Hf3NiSb7 (space group Pnma), (001) surface, ending in Sb over HfNiSb, Sb and Sb by r2SCAN meta-GGA → outer atoms move out from slab middle (Sb) 0.11 Å
(0 1 0)-oriented B33 HfPt surface, Pt-terminated, with Hf beneath by r2SCAN meta-GGA → outer atoms move out from slab middle (Pt) -0.14 Å
CaAg (space group Cmcm), (110) surface, ending in Ca over Ag by r2SCAN meta-GGA → outer atoms move out from slab middle (Ca) -0.19 Å
(1 1 0)-oriented chalcopyrite AgInSe2 surface, AgInSe2-terminated, with AgInSe2 beneath by r²SCAN+rVV10 → outer atoms move out from slab middle (In) -0.60 Å, outer atoms move out from slab middle (Ag) -0.67 Å
(1 1 0)-oriented cubic perovskite AlLaO3 surface, terminated by a half layer of O, with LaAlO beneath by r2SCAN meta-GGA → outer atoms move out from slab middle (O) -0.31 Å
(0 0 1)-oriented I10RuY6 surface (space group P-1), I-terminated, with I and I beneath by r²SCAN+rVV10 → outer atoms move out from slab middle (I) -0.04 Å
(10-10)-oriented chi-Co3W surface, terminated by 2 Co, with WCo beneath by r2SCAN meta-GGA → outer atoms move out from slab middle (Co) -0.01 Å
(0 0 1)-oriented La4PSTe2 surface (space group P2/m), terminated by a half layer of Te, with 2 La beneath by r²SCAN+rVV10 → outer atoms move out from slab middle (Te) -0.08 Å
(1 0 0)-oriented CrMnO6Sn surface (space group P42nm), terminated by 2 O, with O beneath by r²SCAN+U → outer atoms move out from slab middle (O) 0.09 Å
(1 0 0)-oriented S4V5 surface (space group I4/m), S-terminated, with V beneath by r2SCAN meta-GGA → outer atoms move out from slab middle (S) 0.10 Å
BaSnSi3O9 (space group P-6c2), (11-20) surface, ending in half a plane of Si2O4 over O by r2SCAN meta-GGA → outer atoms move out from slab middle (O) -0.05 Å, outer atoms move out from slab middle (Si) -0.70 Å
CuZnCr4Se8 (space group F-43m), (110) surface, ending in half a plane of Se over half a plane of Cr, half a plane of Se and CuZnCr2Se4 by r2SCAN meta-GGA → outer atoms move out from slab middle (Se) 0.09 Å
(0 0 1)-oriented FeI2 surface (space group C2/m), I-terminated, with Fe beneath by r²SCAN+U+rVV10 → outer atoms move out from slab middle (I) 0.01 Å
K2SnSe3 (space group P-1), (010) surface, ending in K over Se by r²SCAN+rVV10 → outer atoms move out from slab middle (K) -0.35 Å
(10-10)-oriented 6H-SeZn surface (space group P63mc), terminated by a half layer of SeZn, with SeZn beneath by r2SCAN meta-GGA → outer atoms move out from slab middle (Zn) -0.56 Å, outer atoms move out from slab middle (Se) 0.20 Å
Nb6Ni16Si7 (space group Fm-3m), (100) surface, ending in half a plane of Si over Nb by r2SCAN meta-GGA → outer atoms move out from slab middle (Si) -0.25 Å
BaAg2MgV2O8 (space group P-3), (10-10) surface, ending in O (out of AgVO2) over AgVO (out of AgVO2) and O by r2SCAN meta-GGA → outer atoms move out from slab middle (O) -0.60 Å
(1 0 0)-oriented AuGePd5 surface (space group P4/mmm), terminated by a half layer of Pd2Au, with Pd3Ge beneath by r2SCAN meta-GGA → outer atoms move out from slab middle (Pd) -0.13 Å, outer atoms move out from slab middle (Au) -0.15 Å
(1 1 0)-oriented BiGa2S4 surface (space group P4/nnc), terminated by a half layer of Bi, with S beneath by r2SCAN meta-GGA → outer atoms move out from slab middle (Bi) -0.45 Å
(3 1 1)-oriented Gd2O4Zn surface (space group C2/m), terminated by a half layer of Gd2ZnO, with a half layer of O, a half layer of O, a half layer of Gd2ZnO and Gd2ZnO beneath by r2SCAN meta-GGA → outer atoms move out from slab middle (Zn) -0.38 Å, outer atoms move out from slab middle (O) -0.18 Å, outer atoms move out from slab middle (Gd) -0.28 Å
(2 0 -1)-oriented B4Ni5Pr2 surface (space group C2/m), B-terminated, with Pr beneath by r2SCAN meta-GGA → outer atoms move out from slab middle (B) -0.13 Å
Ge3SeS2 (space group P21/m), (10-2) surface, ending in Ge over GeS by r²SCAN+rVV10 → outer atoms move out from slab middle (Ge) -0.04 Å
(1 0 1)-oriented B2GeTa5 surface (space group I4/mcm), terminated by a half layer of Ta, with Ta and B beneath by r2SCAN meta-GGA → outer atoms move out from slab middle (Ta) -0.11 Å
(1 0 1)-oriented Cu3Y5 surface (space group P4/mmm), terminated by a half layer of Cu, with Cu and Y beneath by r2SCAN meta-GGA → outer atoms move out from slab middle (Cu) -0.46 Å